| Crystal | Symmetry | Functional | Drude plasma energy ħω_p [eV] |
|---|---|---|---|
| scandium nickel palladium boride (Sc$_{2}$Ni$_{4}$Pd$_{2}$B) | P4/mmm | r2SCAN, from the optical spectrum | 2.76 |